Calculated properties

At the SevenNet-0 (machine-learned potential) level, SnCO4 (C2) (remark: without LO-TO splitting) shows a top optical phonon of 997 cm-1.
According to PBEsol, ordered Ga0.6Al0.4Sb (Imm2, #44) has a hole mass (harmonic mean over directions) of 0.081 m_e.